Calculations on Li$_2$PbF$_6$ [Fddd] with HSE06 yield a calculated band-gap energy of 5.49 eV.
With r2SCAN, we obtain for Fe$_3$Sb [I4/mmm] a maximum local magnetic moment of 2.82 μ_B, a net magnetization of 1.65 T, an unsigned degree of spin polarisation at E$_F$ of 43 % and an E(lowest non-FM order) − E(FM) of 84.6 meV per magnetic atom.
With r2SCAN+U, we obtain for NiScV$_2$O$_8$ [P$\bar{1}$] (remark: the magnetic order is undecided) a maximum local magnetic moment of 1.00 μ_B, a net magnetization of 0.00 T and an E(lowest non-FM order) − E(FM) of -0.5 meV per magnetic atom.
With r2SCAN+U, we obtain for CdMn$_4$O$_5$ [R$\bar{3}$m] a calculated band-gap energy of 0.99 eV.